Calculated properties

| Compound | Space group | Case | Theory | Remark | Result |
|---|---|---|---|---|---|
| monoclinic HfO2 | P21/c | Si substitutional on Hf, charge -1, spin 1/2, about C1 symmetry, nucleus: Si with 3 O at 1.67 to 1.70 Å, part of the defect and with the most spin | PBEsol on HSE06 geometries | - | Voronoi spin population of the atom 0.565 electrons |
| c-Si | - | substitutional Pt, charge -1, spin 1/2, about C1 symmetry, nucleus: Si with 1 Pt at 2.34 Å and 3 Si at 2.34 to 2.38 Å, 2.34 Å from the atom with the most spin | DFT-HSE06 | not the lowest state that a search found; the ground state is unsure | Voronoi spin population of the atom 0.177 electrons; net s-electron spin within the atom's projector augmented-wave sphere 0.015 electrons; atomic p spin population ρp (PAW sphere) 0.059 electrons; integrated d spin density inside the atomic PAW sphere 0.001 electrons |